First-principles data

According to PBEsol + transition-state theory with r2SCAN vibrations, Zr₄Al₃ (space group P6/mmm) (0.2 atomic percent excess zirconium) (remark: the same calculation in r2SCAN missed its lab check on diffusion in compounds; leaves out a mechanism that could be faster; a lower path may exist) has a Arrhenius activation energy at 300 °C of the net-transport (not tracer) diffusivity of Al (in the basal plane) of 2.28 eV, a log10 of the net-transport (not tracer) diffusivity of Al in cm²/s at 100 °C (in the basal plane) of -34.2, a log10 of the net-transport (not tracer) diffusivity of Al in cm²/s at 300 °C (in the basal plane) of -23.5 and a log10 of the net-transport (not tracer) diffusivity of Al in cm²/s at 400 °C (in the basal plane) of -20.5.

According to r2SCAN + transition-state theory with r2SCAN vibrations, Cu₂Al₃ (space group P3̄m1) (at stoichiometry) (remark: this method missed its lab check on diffusion in compounds; a lower path may exist) has a Arrhenius activation energy at 300 °C of the net-transport (not tracer) diffusivity of Al (along c) of 1.29 eV, a log10 of the net-transport (not tracer) diffusivity of Al in cm²/s at 100 °C (along c) of -19.3, a log10 of the net-transport (not tracer) diffusivity of Al in cm²/s at 300 °C (along c) of -13.2, a log10 of the net-transport (not tracer) diffusivity of Al in cm²/s at 400 °C (along c) of -11.6, a prefactor of the net-transport (not tracer) diffusivity of Al (along c) of 0.01 cm²/s and an activation volume of the net-transport (not tracer) diffusivity of Al (along c) of 0.91 atomic volumes.

According to RPBE + transition-state theory with r2SCAN vibrations, Ni2Al3 (space group P-3m1) (0.2 at.% excess Al) (remark: the same calculation in r2SCAN missed its lab check on diffusion in compounds; leaves out a mechanism that could be faster; a lower path may exist) has a Arrhenius activation energy at 300 °C of the net-transport (not tracer) diffusivity of Al (along c) of 2.60 eV, a log10 of the net-transport (not tracer) diffusivity of Al in cm²/s at 100 °C (along c) of -39.8, a log10 of the net-transport (not tracer) diffusivity of Al in cm²/s at 300 °C (along c) of -27.5 and a log10 of the net-transport (not tracer) diffusivity of Al in cm²/s at 400 °C (along c) of -24.1.

At the PBEsol + transition-state theory with r2SCAN vibrations level, AuAl (space group P2₁/m) (0.2 at.% excess Au, monoclinic angle β = 92°) (remark: the same calculation in r2SCAN missed its lab check on diffusion in compounds; a lower path may exist) shows a Arrhenius activation energy at 300 °C of the net-transport (not tracer) diffusivity of Al (across (100)) of 1.38 eV, a log10 of the net-transport (not tracer) diffusivity of Al in cm²/s at 100 °C (across (100)) of -20.9, a log10 of the net-transport (not tracer) diffusivity of Al in cm²/s at 300 °C (across (100)) of -14.4 and a log10 of the net-transport (not tracer) diffusivity of Al in cm²/s at 400 °C (across (100)) of -12.6.